{"compound": "InGaPSb", "space_group": "P3m1, no. 156", "method": "GGA-PBE", "density of states within about 0.2 eV of the Fermi level [states/eV per atom]": 0.157}
{"compound": "Pd3PtTe4(10-10) surface", "space_group": "P-3m1, no. 164", "system": "10.8 Å thick layer", "method": "GGA-PBE", "remark": "doubtful", "density of states within about 0.2 eV of the Fermi level [states/eV per atom]": 0.501}
{"compound": "Nb3Te4(0001) surface", "space_group": "P63/m, no. 176", "system": "3.6 Å thick layer", "method": "GGA-PBE", "density of states within about 0.2 eV of the Fermi level [states/eV per atom]": 0.756}
{"compound": "Cu (copper)", "system": "(001)-oriented film, thickness ≈ 11 Å, Pd substituted for the outermost Cu", "method": "optB86b-vdW", "density of states within about 0.2 eV of the Fermi level [states/eV per atom]": 0.519}
{"compound": "MnCo", "space_group": "P-6m2, no. 187", "method": "GGA-PBE", "density of states within about 0.2 eV of the Fermi level [states/eV per atom]": 1.286, "mean Fermi velocity [10⁵ m/s]": 3.195}
{"compound": "RhAl3", "space_group": "P4/mmm", "system": "(110) surface, 4.0 Å film", "method": "GGA-PBEsol", "density of states within about 0.2 eV of the Fermi level [states/eV per atom]": 0.570}
{"compound": "Ni3Al4(001) surface", "space_group": "C2/m, no. 12", "system": "18.6 Å thick layer", "method": "GGA-PBEsol", "density of states within about 0.2 eV of the Fermi level [states/eV per atom]": 0.395}
{"compound": "L21 LaCu2In(110) surface", "system": "7.2 Å thick layer", "method": "PBE+D4", "density of states within about 0.2 eV of the Fermi level [states/eV per atom]": 0.641}
{"compound": "NiZnAl2(100) surface", "space_group": "P21/m, no. 11", "system": "18.6 Å thick layer", "method": "GGA-PBE", "density of states within about 0.2 eV of the Fermi level [states/eV per atom]": 0.386}
{"compound": "Ti3Nb2N5", "space_group": "Immm", "method": "GGA-PBE", "density of states within about 0.2 eV of the Fermi level [states/eV per atom]": 0.448}
{"compound": "face-centered cubic elemental tin(110) surface", "system": "3.4 Å thick layer", "method": "GGA-PBE", "remark": "doubtful", "density of states within about 0.2 eV of the Fermi level [states/eV per atom]": 0.657}
{"compound": "Nb (columbium)", "space_group": "Im-3m, no. 229", "method": "GGA-PBEsol", "density of states within about 0.2 eV of the Fermi level [states/eV per atom]": 1.488, "mean Fermi velocity [10⁵ m/s]": 5.718}
{"compound": "Fe2PtPd", "space_group": "Pmmm, no. 47", "method": "GGA-PBE", "density of states within about 0.2 eV of the Fermi level [states/eV per atom]": 0.630, "mean Fermi velocity [10⁵ m/s]": 4.544, "spin polarisation near the Fermi level [%]": -49.61, "largest spin moment on one atom [μB]": 2.912}
{"compound": "Mo", "space_group": "Im-3m", "system": "(110) surface, 8.9 Å film", "method": "DFT-LDA", "density of states within about 0.2 eV of the Fermi level [states/eV per atom]": 0.907}
{"compound": "SnGe3", "space_group": "P3m1, no. 156", "method": "GGA-PBE", "density of states within about 0.2 eV of the Fermi level [states/eV per atom]": 0.086}
{"compound": "Hf2ZrC3(10-10) surface", "space_group": "P-3m1, no. 164", "system": "11.4 Å thick layer", "method": "GGA-PBE", "density of states within about 0.2 eV of the Fermi level [states/eV per atom]": 0.497}
{"compound": "Pt2GeSi", "system": "(100)-oriented film, ~10 Å slab cut parallel to {110} of the tetragonal parent structure, with Sn occupying the outermost Ge sites", "method": "GGA-PBEsol", "density of states within about 0.2 eV of the Fermi level [states/eV per atom]": 0.247}
{"compound": "OsPtO4(010) surface", "space_group": "Cmmm, no. 65", "system": "12.9 Å thick layer", "method": "GGA-PBE", "density of states within about 0.2 eV of the Fermi level [states/eV per atom]": 0.774}
{"compound": "Cu2InAl3(110) surface", "space_group": "Fmm2, no. 42", "system": "4.3 Å thick layer", "method": "GGA-PBE", "remark": "doubtful", "density of states within about 0.2 eV of the Fermi level [states/eV per atom]": 0.594}
{"compound": "HfTaB2(110) surface", "space_group": "P4/mmm, no. 123", "system": "4.7 Å thick layer", "method": "GGA-PBEsol", "density of states within about 0.2 eV of the Fermi level [states/eV per atom]": 0.546}
{"compound": "WGeSi(100) surface", "space_group": "I4mm, no. 107", "system": "8.2 Å thick layer", "method": "GGA-PBE", "density of states within about 0.2 eV of the Fermi level [states/eV per atom]": 0.555}
{"compound": "WP (tungsten monophosphide)", "space_group": "I41md, no. 109", "method": "GGA-PBEsol", "density of states within about 0.2 eV of the Fermi level [states/eV per atom]": 0.529, "mean Fermi velocity [10⁵ m/s]": 4.828}
{"compound": "theta-tantalum(III) nitride", "method": "DFT-LDA", "density of states within about 0.2 eV of the Fermi level [states/eV per atom]": 0.037}
{"compound": "MoRh(11-20) surface", "space_group": "P-6m2, no. 187", "system": "4.1 Å thick layer", "method": "GGA-PBE", "density of states within about 0.2 eV of the Fermi level [states/eV per atom]": 1.515}